[TASK on r2SCAN geometries] O-doped 3C-SiC (F-43m, 7.6×10²⁰ cm⁻³, 1.56% of Si sites substituted), periodic dopants (q = 0, site sym. mm2), undoped r2SCAN cell, w/o SOC (remark: not checked against measurements; one dopant per cell can't show mixed charge states): number of itinerant carriers in the host bands per dopant = 0.00
[ωB97M-V/SMD//B3LYP-D4 with 12 explicit outer waters and a learned potential's vibrations] formation of trigonal-bipyramidal [GaF3(OH)(H2O)]⁻(aq) from octahedral [GaF3(OH)(H2O)2]⁻(aq) (both singlets), reaction balanced with liquid water (remark: not checked against measurements; unsure by about 10 kJ/mol): ΔG° at 25 °C = 2.0 kJ/mol
[RPBE ΔSCF on r2SCAN+rVV10 geometries] 1 ML H(fcc)/Ru(0001), C atom (in a molecule with no bond to the surface; bonded to 3 H and C; one of 2 alike) of intact adsorbed Ru(EtCp)2, surface coverage 0.99 nm⁻² (remark: not checked against measurements): core-level C 1s binding-energy shift (relative to C bonded to 3 H and C in gaseous Ru(EtCp)2, after adding the adsorbate-free surface's work function) = -1.12 eV
[DFT-r2SCAN] amorphous In2O3, In atom (bonded to 6 O; 2.69 Å from the defect) at interstitial H (charge -1; as a hydroxyl; nearest metals In at 2.6 Å, In at 2.7 Å, In at 2.7 Å, In at 2.9 Å and In at 3.5 Å) (remark: not checked against measurements; a learned potential made the glass; it may ionize in a larger cell; metals trap two of the electrons, and in HSE06 such forms are almost never as stable as charge +1; includes a lasting rearrangement of the glass; without the cell's charged background, about 0.2 eV higher per unit of positive charge; with the core hole its sign may differ): ΔE_B(In 1s, initial state) with respect to the pristine-film In average = 0.33 eV, initial-state ΔBE(In 1s) vs. the same atom without the defect = 0.26 eV
[TASK] substitutional zinc (Zn_Hf) near the interface in an amorphous HfO2-on-InGaZnO4 stack, both layers amorphous, layer: amorphous HfO2, distance from interface 2: 2.6 Å, bonded atoms: 6 O (remark: one site in one model; a metastable level in HSE06; the glass itself may hold the carrier; the same calculation in HSE06 missed its lab check): -1/-2 CTL referenced to the VBM of amorphous InGaZnO4 = 0.71 eV
[a mean-field microkinetic model on optB88-vdW//rev-vdW-DF2 (worse than guessing on published processes)] thermal ALD of CuAl2 on Al-terminated θ-CuAl2(001) from [Cu(Me-amd)]2, then Al(CH3)3, then H2, doses: 10 Pa for 2 s then 100 Pa for 10 s then 100 Pa for 10 s, with 5 s purges, Me-amd: N,N'-dimethylacetamidinate (remark: this model missed its lab check; growth from the precursor alone may be false; the precursor already loosens a ligand as it lands; the model has no sink for the precursor's carbon, so any that stays limits growth; saturation is unsure, as dense layers rebuild the surface; no growth of CuAl2, with solid AlN favoured; that may be false, as this functional puts deposition too far uphill; not yet steady): net Al loading per cycle at T = 300 °C = 0.069 atoms/nm², net Cu loading per cycle at T = 300 °C = 0.13 atoms/nm²
[HSE06-D3(BJ)//r2SCAN+rVV10] ZrF4 in the amorphous phase, reaction Zr(CO)* + 4 F* → Zr vacancy + ZrF4(CO)(g) at a top Zr atom (originally bonded to 6 F), lateral cell area of 1.39 nm² (remark: not checked against measurements; one site of one small amorphous model): desorption energy (E_des) of the etch product = 2.73 eV
[HSE06-D3(BJ)//r2SCAN+rVV10 with a ωB97M-V cluster correction] non-crystalline Si3N4 with surface concentrations [NH2] = 4.3 nm⁻² and [NH] = 4.3 nm⁻², etch step (*N)Si(OH)3 + H2O(g) → *NH + Si(OH)4(g) (H2O breaking the last Si-N back bond; once the site has reacted with 2 H2O), Si site with initial Si-O bond lengths of 1.62, 1.64 and 1.64 Å and Si-N of 1.75 Å, cleavage of the 1.75 Å bond, 1.16 nm² surface cell (remark: r2SCAN+rVV10 missed its lab check on barriers; its edge-sharing tetrahedra may be unusually reactive; one patch of a glass that a learned potential made; one site of one small amorphous model; the surface is metastable, as it has a lower form): activation energy from the adsorbed state = 1.82 eV
[DFT-r2SCAN] missing oxygen atom in amorphous In-Hf oxide with an In-to-Hf atomic ratio of 5:1 (remark: a learned potential made the glass; probably too shallow; leaves out levels buried in the valence band; some of its traps are shallow in r2SCAN, and may ionise in a larger cell): standard deviation across sites of the occupied Kohn–Sham defect state energy, in the 0 charge state = 0.36 eV
[LAK ΔSCF on r2SCAN geometries] amorphous Ga-Zn-O with Ga:Zn = 5:1, O atom (neighbours Ga at 1.81 Å (which has 4 O), Ga at 1.90 Å (4 O), Zn at 1.93 Å (3 O); 2.77 Å from the defect) at an O vacancy holding one H (charge +1; as H on metal; the missing O was bonded to 2 Ga and 1 Zn; nearest metals Ga at 1.6 Å, Zn at 2.3 Å, Ga at 2.8 Å, Ga at 2.8 Å and Ga at 3.2 Å) (remark: not checked against measurements; a learned potential made the glass; without the cell's charged background, about 0.2 eV higher per unit of positive charge): O 1s core-level shift (CLS) from the mean O binding energy in the pristine film = 0.66 eV
[HSE06-D3(BJ)//r2SCAN+rVV10 with a ωB97M-V cluster correction] Ge(111):H (1 H per top Ge), etch step (*Ge)3GeH + NF2(g) → (*Ge)3Ge• + NHF2(g) (NF2• taking H), periodic slab with a lateral area of 1.25 nm² (remark: r2SCAN+rVV10 missed its lab check on barriers; semilocal DFT tends to lower or remove radicals' barriers): activation energy from the adsorbed state = 0.50 eV, ΔE‡ measured from the separated reactants = 0.40 eV, activation energy of the reverse reaction starting from the adsorbed products = 0.79 eV, effective activation energy E_a,eff (largest rise from any state to any subsequent state, desorption included) = 0.50 eV
[DFT-r2SCAN] theta-Al2O3 (space group C2/m), Al vacancy complexed with the H interstitial, charge state -2, Cs symmetry: H-O bond distance at the defect in the 100-site cell with one k-point = 0.963 Å, hydrogen–oxygen contact distance to the closest acceptor in front of the defect's H (supercell of 100 sites, single-k-point sampling) = 2.194 Å, total spin magnetic moment = 0 Bohr magnetons